First-principles data

SiH(NMe2)3 adsorbed on bare GaAs(110), molecular adsorption, coverage 0.74 nm⁻² / r2SCAN+rVV10 (remark: this method missed its lab check) / adsorption energy (negative if bound) -1.03 eV
HCOOH on the (0001) surface of ruthenium precovered with 5.9 chlorine atoms per nm², slab cell with a surface area of 1.02 nm² / RPBE//rev-vdW-DF2 (remark: the same calculation in rev-vdW-DF2 missed its lab check on clean surfaces) / adsorption energy (negative if bound) -0.05 eV / change in adsorption energy from the clean surface (positive if weaker) 0.14 eV
CpH adsorbed on Al-terminated NiAl(100) / r2SCAN+rVV10//rev-vdW-DF2 (remark: the same calculation in rev-vdW-DF2 missed its lab check) / adsorption energy (negative if bound) -2.81 eV / formation energy (against CH4(g) and H2(g)) 3.95 eV
NO on (2×1) Si0.5Ge0.5(100) with the dimer dangling bonds saturated by chlorine, one Cl per dimer atom, molecular adsorption, coverage 0.82 nm⁻² / r2SCAN+rVV10 (remark: not checked against measurements; the gap nearly closes, so it's sensitive to the cell and method; one random arrangement of the alloy; at best metastable, as a reacted form is lower in r2SCAN+rVV10) / adsorption energy (negative if bound) -0.13 eV
EtSH adsorbed on fluorinated bixbyite In2O3(111), with 10.1 F per nm², molecular adsorption, coverage 0.56 nm⁻² / ωB97M-V//r2SCAN+rVV10 (remark: not checked against measurements; one of several forms of this termination) / adsorption energy (negative if bound) -1.30 eV
AlI(ads) on Ni2Al3(10-11) with Al termination / rev-vdW-DF2 (remark: this method missed its lab check) / adsorption energy (negative if bound) -2.33 eV / formation energy (against Al(s), HI(g) and H2(g)) -1.84 eV
CH3* on Mo(110) at an acac precoverage of 2.3 nm⁻², 1.75 nm² cell, acac: acetylacetonate / RPBE//rev-vdW-DF2 (remark: the same calculation in rev-vdW-DF2 missed its lab check on clean surfaces; the layer has a lower arrangement that the search missed) / adsorption energy (negative if bound) -1.79 eV
O2 adsorbed on Ir(211) precovered with 9.1 O per nm², 1.09 nm² cell / optB88-vdW//rev-vdW-DF2 (remark: the same calculation in rev-vdW-DF2 missed its lab check on clean surfaces; the layer rearranges into a higher form than its reference, and a lower one may exist; the layer has a lower arrangement that the search missed; the search may have missed a lower arrangement of the layer) / adsorption energy (negative if bound) -1.08 eV
Sc(MeCp)3 adsorbed on Al/Sc-terminated Al3Sc(111) precovered with 15.3 Al per nm², slab cell with a surface area of 2.03 nm² / rev-vdW-DF2 (remark: this method missed its lab check on clean surfaces; the surface itself rearranges) / adsorption energy (negative if bound) -1.44 eV / change in adsorption energy from the clean surface (positive if weaker) 0.19 eV
adsorbed NiCl2 on NiSi(111) (mixed Ni/Si termination, Cl precoverage 6.9 nm⁻²), slab cell with a surface area of 1.16 nm² / RPBE//rev-vdW-DF2 (remark: the same calculation in rev-vdW-DF2 missed its lab check on clean surfaces; the layer rearranges into a higher form than its reference, and a lower one may exist) / adsorption energy (negative if bound) -0.79 eV
SiH(NMe2)3 adsorbed on hydroxylated monoclinic HfO2(001), with 7.6 bridging OH per nm², molecular adsorption, coverage 0.95 nm⁻² / RPBE-D3//r2SCAN+rVV10 (remark: not checked against measurements) / adsorption energy (negative if bound) -0.98 eV
CH2NCCH adsorbed on Al/Cu-terminated η2-CuAl(001) (axes b < c < a) / r2SCAN+rVV10//rev-vdW-DF2 (remark: the same calculation in rev-vdW-DF2 missed its lab check) / adsorption energy (negative if bound) -3.70 eV / formation energy (against CH4(g), NH3(g) and H2(g)) 4.32 eV
ClF3/α-cristobalite SiO2(101) with 4.9 F nm⁻², molecular adsorption, coverage 0.61 nm⁻² / HSE06-D3//r2SCAN+rVV10 (remark: not checked against measurements) / adsorption energy (negative if bound) -0.24 eV
SiCl4 adsorbate on tetragonal MoSi2(112) (Si termination) precovered with PF3 at 4.0 nm⁻², slab cell with a surface area of 1.24 nm² / RPBE//rev-vdW-DF2 (remark: the same calculation in rev-vdW-DF2 missed its lab check on clean surfaces; the surface itself rearranges; the layer rearranges into a lower form than its reference; an adsorbed state may be short-lived; the layer has a lower arrangement that the search missed; the search may have missed a lower arrangement of the layer) / adsorption energy (negative if bound) 0.20 eV / change in adsorption energy from the clean surface (positive if weaker) -0.03 eV
H2O2 on the GaN(0001) surface with 3/4 ML OH and 1/4 ML H2O on the top Ga atoms, molecular adsorption, coverage 0.95 nm⁻² / RPBE-D3//r2SCAN+rVV10 (remark: not checked against measurements; the slab has an unscreened polarization field; the surface is metastable, as it has a lower form; at best metastable, as a reacted form is lower in r2SCAN+rVV10) / adsorption energy (negative if bound) -0.69 eV
acetylacetone (enol) adsorbed on bare Nb(110), coverage 0.81 per nm², intact / r2SCAN+rVV10 (remark: this method missed its lab check; at best metastable, as a reacted form is lower in r2SCAN+rVV10) / adsorption energy (negative if bound) -3.52 eV
CF4 adsorbed on fluorinated rutile TiO2(110), with 5.2 terminal F and 5.2 bridging F per nm², coverage 0.87 per nm², intact / RPBE-D3//r2SCAN+rVV10 (remark: not checked against measurements; depends on the slab's thickness; the surface is metastable, as it has a lower form) / adsorption energy (negative if bound) -0.12 eV
CF2 adsorbed on a fluorinated MgO(111) surface with 13.1 F per nm² in bridging sites, molecular adsorption, coverage 1.09 nm⁻² / RPBE-D3//r2SCAN+rVV10 (remark: not checked against measurements) / adsorption energy (negative if bound) -0.12 eV
SiH4 adsorbed on the Si-terminated NiSi2(111) surface precovered with 15.6 Si atoms/nm², slab cell with a surface area of 1.15 nm² / RPBE//rev-vdW-DF2 (remark: the same calculation in rev-vdW-DF2 missed its lab check on clean surfaces) / adsorption energy (negative if bound) 0.11 eV / change in adsorption energy from the clean surface (positive if weaker) 0.02 eV
trisilylamine adsorbed on bare AlN(10-10), coverage 1.08 per nm², intact / ωB97M-V//r2SCAN+rVV10 (remark: not checked against measurements; at best metastable, as a reacted form is lower in r2SCAN+rVV10) / adsorption energy (negative if bound) -1.31 eV
Si2H6 adsorbed on the N(CH3)2-precovered Si-terminated NbSi2(10-12) surface (3.9 N(CH3)2/nm²), slab cell with a surface area of 1.53 nm² / r2SCAN+rVV10//rev-vdW-DF2 (remark: the same calculation in rev-vdW-DF2 missed its lab check on clean surfaces; the layer rearranges into a higher form than its reference, and a lower one may exist; an adsorbed state may be short-lived) / adsorption energy (negative if bound) -0.40 eV
atomic Cl adsorbed on Rh(111) precovered with 9.9 AlCl per nm², 1.01 nm² cell / optB88-vdW//rev-vdW-DF2 (remark: the same calculation in rev-vdW-DF2 missed its lab check on clean surfaces; the layer rearranges into a higher form than its reference, and a lower one may exist) / adsorption energy (negative if bound) -1.44 eV / change in adsorption energy from the clean surface (positive if weaker) 2.08 eV
SiMe3Cl adsorbed on chlorinated α-Al2O3(0001), with 5.1 terminal Cl and 5.1 bridging OH per nm², molecular adsorption, coverage 0.73 nm⁻² / HSE06-D3//r2SCAN+rVV10 (remark: not checked against measurements) / adsorption energy (negative if bound) -0.47 eV
SiH2I2 on Si-terminated CoSi2(111) with 1.3 iPr-amd nm⁻² preadsorbed, 1.49 nm² cell, iPr-amd: N,N'-diisopropylacetamidinate / optB88-vdW//rev-vdW-DF2 (remark: the same calculation in rev-vdW-DF2 missed its lab check on clean surfaces) / adsorption energy (negative if bound) -0.69 eV
CH4 on the fully Ge–Cl terminated Ge(111) surface, molecular adsorption, coverage 0.80 nm⁻² / HSE06-D3//r2SCAN+rVV10 (remark: not checked against measurements) / adsorption energy (negative if bound) -0.11 eV
H2 adsorbed on Si-terminated tetragonal WSi2(112) precovered with 4.8 CH per nm², 1.24 nm² cell / r2SCAN+rVV10//rev-vdW-DF2 (remark: the same calculation in rev-vdW-DF2 missed its lab check on clean surfaces; the surface itself rearranges) / adsorption energy (negative if bound) -0.08 eV / change in adsorption energy from the clean surface (positive if weaker) -0.02 eV
CoCp(CO)2 adsorbed on bare β-Ga2O3(010), coverage 0.73 per nm², intact / r2SCAN+rVV10 (remark: not checked against measurements; the surface is metastable, as it has a lower form; a bond of the surface opens) / adsorption energy (negative if bound) -2.69 eV
Mo(CO)6 adsorbed on θ-TaN(0001), with a full layer of NH in the places of the next N, coverage 1.12 per nm², intact / rev-vdW-DF2 (remark: not checked against measurements; an idealized termination) / adsorption energy (negative if bound) -0.36 eV
AlI3 adsorbed on the Co-precovered (17.6 nm⁻²), Al/Co-terminated (110) surface of CoAl, slab cell with a surface area of 0.91 nm² / RPBE//rev-vdW-DF2 (remark: the same calculation in rev-vdW-DF2 missed its lab check on clean surfaces; may include the slab's own magnetism; a pose with a barely broken bond is lower; close to its periodic image, so may depend on the cell's size; an adsorbate has partly split; an adsorbed state may be short-lived; it may split as it lands; a ligand has nearly left the adsorbed molecule) / adsorption energy (negative if bound) -2.23 eV
ZnEt2 adsorbed on a free monolayer of MoSe2, molecular adsorption, coverage 0.66 nm⁻² / rev-vdW-DF2//r2SCAN+rVV10 (remark: not checked against measurements) / adsorption energy (negative if bound) -0.45 eV
MeOH adsorbed on bare Si(111), with adatoms and rest atoms (2×2), molecular adsorption, coverage 0.65 nm⁻² / RPBE-D3//r2SCAN+rVV10 (remark: the same calculation in r2SCAN+rVV10 missed its lab check) / adsorption energy (negative if bound) -0.31 eV
CHF3 adsorbed on monolayer WS2 (freestanding), molecular adsorption, coverage 0.72 nm⁻² / rev-vdW-DF2//r2SCAN+rVV10 (remark: not checked against measurements) / adsorption energy (negative if bound) -0.16 eV